Computed values

Compound & Symmetry & Case & Theory & Remark & Result \\
\hline
Cd4STe3 & Amm2, orthorhombic & - & B1WC & - & theoretical energy band gap 1.12 eV \\
WFe5 & P-62m & - & r²SCAN & - & K0 315 GPa \\
RbNaCdTe2 & I-4m2, tetragonal & - & r²SCAN & - & volume per atom 35.2 Å3/atom \\
KInCl3 & R3, rhombohedral & -0.5% biaxial strain in the (0001) plane & GGA-PBEsol & without LO-TO splitting & highest-frequency Γ mode without LO–TO splitting 248 cm-1 \\